First-principles data

When near-interfacial O_i defect in an a-ZrO2/a-Al2O3 stack (located 5.3 Å inside the amorphous ZrO2 layer from interface 1, coordinated by 1 O + 2 Zr at charge +2 and by 3 Zr at charge -2) is calculated with r²SCAN (remark: one site in one model; the glass itself may hold the carrier; not converged with the cell's size; its depth differs with its charge; the same calculation in HSE06 missed its lab check), the E(0/-2) − E_V, with E_V of amorphous ZrO2 is 0.94 eV.